First-principles data

r2SCAN on r2SCAN+rVV10 geometries run on bare TiN(100), C atom (in C9H21O3Ti; bonded to H, O and 2 C; one of 3 alike) of the adsorbed product of the step Ti(OiPr)4 → Ti(OiPr)3* + OiPr*, coverage 0.86 per nm² (remark: not fully relaxed in its magnetic state; the product may have lower forms; the hole is probably overscreened in this small cell) finished: Bader charge of C (with the core hole, counting its charge) = -0.55 e, adsorbate's gain of Bader electrons with the core hole (which overstates the charge transfer) = 0.74
r2SCAN on r2SCAN+rVV10 geometries run on bare Mo(110), C atom (bonded to 3 C, and to Mo of the surface) of intact adsorbed Pt(MeCp)Me3, coverage 0.89 per nm² (remark: partly dissociated, with a bond stretched by over 18%) finished: Bader charge of C (ground state) = -0.22 e, Bader charge of C (with the core hole, counting its charge) = -1.21 e, adsorbate's gain of Bader electrons with the core hole (which overstates the charge transfer) = 0.87